Computed values

## elementary step CH3CHCH2* → CH2CHCH2* + H* at the N/Ti-terminated (100) surface of TiN
r2SCAN+rVV10//rev-vdW-DF2 results
remark: the same calculation in rev-vdW-DF2 missed its lab check
transition-state energy relative to the adsorbed reactant: 1.09 eV
transition-state energy relative to the gas-phase reactant: 0.43 eV

## amorphous In-Ga-Zn-O (In:Ga:Zn = 5:1:3), O atom (bonded to 1 Ga and 2 Zn; 3.92 Å from the defect) at interstitial H (charge -1; as a hydroxyl; nearest metals Zn at 2.6 Å, Zn at 2.6 Å, In at 2.6 Å, In at 2.6 Å and Ga at 2.7 Å)
LAK on r2SCAN geometries results
remark: such values missed their lab check; a learned potential made the glass; metals trap two of the electrons, and in HSE06 such forms are almost never as stable as charge +1; includes a lasting rearrangement of the glass
electric quadrupole coupling constant C_Q of the O-17 nucleus: 1.80 MHz

## dissociation of adsorbed NbBr5 into adsorbed NbBr4 and Br on the I-covered, Si-terminated NbSi2(10-12) surface (5.2 I nm⁻²), 1.53 nm² cell
optB88-vdW//rev-vdW-DF2 results
remark: the same calculation in rev-vdW-DF2 missed its lab check on clean surfaces' barriers; the saddle has no imaginary mode on a rigid slab; the surface itself rearranges; the layer rearranges into a higher form than its reference, and a lower one may exist
transition-state energy relative to the gas-phase reactant: 0.51 eV

## gas-phase ion-pair formation e⁻ + NbF5(PMe3) → NbF5⁻ + PMe3⁺ + e⁻
r2SCAN-D4//ωB97X-D3(BJ) results
remark: not checked against measurements
0 K thermochemical threshold energy: 7.12 eV